coherent, periodic (111) multilayer of perovskite-phase CaTiO₃ and CaZrO₃, (m, n) = (1, 1) cation layers, stress σ = 0, space group P21/c by r²SCAN+rVV10 (remark: not checked against measurements) → average Ca–ligand bond length 2.450 angstrom, min. Ca bond length 2.323 angstrom, effective coordination number (ECoN) of Ca 6.9, max. Ca displacement from ideal site 0.29 angstrom, average Zr–ligand bond length 2.086 angstrom, min. Zr bond length 2.084 angstrom
layered Ruddlesden-Popper perovskite Ca₅Zr₄O₁₃, stress-free, space group Cmc21 by r²SCAN+rVV10 (remark: not checked against measurements) → average Ca–ligand bond length 2.406 angstrom, min. Ca bond length 2.251 angstrom, effective coordination number (ECoN) of Ca 5.9, max. Ca displacement from ideal site 0.43 angstrom, average Zr–ligand bond length 2.099 angstrom, min. Zr bond length 2.070 angstrom